First-principles data

When C₂₀H₂₀MnN₂O₈ in P1̄ is calculated with r2SCAN+rVV10, the hole mass within layers is 28 m_e, the hole density of states mass is 12 m_e, the effective density of valence states at 300 K is 9.9e+20 per cm³, the distance to the next valence band of its spin is 0.18 eV and the distance to the valence top of the other spin is 1.05 eV.
When AuIrF6 in P-1 is calculated with r²SCAN, the hole mass within layers is 2.3 m_e, the hole density of states mass is 7.0 m_e, the effective density of valence states at 300 K is 4.6e+20 per cm³, the distance to the next valence band of its spin is 0.24 eV and the distance to the valence top of the other spin is 0.10 eV.
When Bi₂MnCl₈ in C2/m is calculated with r2SCAN+U+rVV10, the hole mass within layers is 7.1 m_e, the hole density of states mass is 6.0 m_e, the effective density of valence states at 300 K is 3.6e+20 per cm³, the distance to the next valence band of its spin is 0.00 eV and the distance to the valence top of the other spin is 0.78 eV.
When V₃Cl₈ in C2/m is calculated with r2SCAN+U+rVV10, the hole mass within layers is 8.3 m_e, the hole density of states mass is 12 m_e, the effective density of valence states at 300 K is 1e+21 per cm³, the distance to the next valence band of its spin is 0.35 eV and the distance to the valence top of the other spin is 2.03 eV.
We ran r2SCAN+U+rVV10 on NiRh₂F₁₁ in Iba2 and found that its hole mass within layers is 9.3 m_e, its hole density of states mass is 10 m_e, its effective density of valence states at 300 K is 8.1e+20 per cm³, its distance to the next valence band of its spin is 0.00 eV and its distance to the valence top of the other spin is 0.41 eV.
We ran r2SCAN+rVV10 on C₁₂H₁₄Cl₄CuF₂N₂ in P2₁/c and found that its hole mass within layers is 1.2 m_e, its hole density of states mass is 1.3 m_e, its effective density of valence states at 300 K is 3.9e+19 per cm³, its distance to the next valence band of its spin is 0.10 eV and its distance to the valence top of the other spin is 0.37 eV.
We ran r2SCAN+rVV10 on Sc2OCl2 in C2/m and found that its hole mass within layers is 2.2 m_e, its hole density of states mass is 4.1 m_e, its effective density of valence states at 300 K is 2.1e+20 per cm³, its distance to the next valence band of its spin is 0.74 eV and its distance to the valence top of the other spin is 0.36 eV.
We ran r2SCAN+rVV10 on C₂H₁₀F₁₀N₂Np₂ in C2/c and found that its hole mass within layers is 13 m_e, its hole density of states mass is 10 m_e, its effective density of valence states at 300 K is 8.4e+20 per cm³, its distance to the next valence band of its spin is 0.00 eV and its distance to the valence top of the other spin is 2.63 eV.
We ran r2SCAN+rVV10 on LiCrP₂Se₆ in C2 and found that its hole mass within layers is 1.2 m_e, its hole density of states mass is 1.4 m_e, its effective density of valence states at 300 K is 3.9e+19 per cm³, its distance to the next valence band of its spin is 0.27 eV and its distance to the valence top of the other spin is 0.34 eV.
We ran r2SCAN+U on CoSnF₄ in C2 and found that its hole mass within layers is 4.5 m_e, its hole density of states mass is 5.8 m_e, its effective density of valence states at 300 K is 3.5e+20 per cm³, its distance to the next valence band of its spin is 0.11 eV and its distance to the valence top of the other spin is 0.02 eV.
When NaCrGeSe₃ in P2₁/m is calculated with r2SCAN+rVV10, the hole mass within layers is 0.74 m_e, the hole density of states mass is 0.85 m_e, the effective density of valence states at 300 K is 2e+19 per cm³, the distance to the next valence band of its spin is 0.45 eV and the distance to the valence top of the other spin is 0.11 eV.
We ran r2SCAN+rVV10 on C₇H₇ClCoN₂O₄ in C2/c and found that its hole mass within layers is 13 m_e, its hole density of states mass is 9.7 m_e, its effective density of valence states at 300 K is 7.6e+20 per cm³, its distance to the next valence band of its spin is 0.00 eV and its distance to the valence top of the other spin is 0.45 eV.